Calculated properties

compound; system; theory; remark; Mo 3d5/2 core-level binding energy (CLBE, Fermi-level reference, aligned to one measured peak) [eV]; Mo 3d5/2 binding energy shift relative to the substrate peak [eV]
Mo(110)-(2×1) with 0.5 ML of O in threefold hollow sites; "surface Mo atom (bonded to H, O and 10 Mo; 1.1 Å below the adsorbate-free surface's top heavy atom) beside intact adsorbed SiH3(NiPr2), surface coverage 0.89 nm⁻²"; RPBE ΔSCF on r2SCAN+rVV10 geometries; "its lab check passed, but had no case like this; at best metastable, as a reacted form is lower"; 227.99; 0.10